First-principles data

When substitutional Li on the Al site neighboring substitutional C on the N site in wurtzite aluminum nitride (charge -2, spin 1/2, about C3v symmetry, nucleus: N with 3 Al at 1.82 to 1.83 Å and 1 Li at 1.99 Å, 3.33 Å from the atom with the most spin, mean of 3 alike) is calculated with r2SCAN on HSE06 geometries, the ¹⁴N NQCC is -0.61 MHz and the site spin magnetisation (Voronoi-cell integration) is 0.019 electrons.